Formula, Symmetry, Functional, Result
monoclinic NH4Y(C2O4)(SO4)·H2O, P21/c, r²SCAN+rVV10, "electrons per atom (filled shells, C 2p) 1.8; band centre from the valence band top (filled shells, C 2p) -6.34 eV; electrons per atom (filled shells, S 3p) 1.2; band centre from the valence band top (filled shells, S 3p) -5.87 eV; electrons per atom (filled shells, O 2p) 4.8; band centre from the valence band top (filled shells, O 2p) -3.00 eV"
trigonal ZrPt3Zn2, P-3m1, r2SCAN, energy of formation -0.79 eV/atom